We ran G0W0@r²SCAN on Li2SO4·H2O [P2_1, no. 4] (using the r²SCAN-relaxed structure) and found that its calculated direct band gap is 9.76 eV.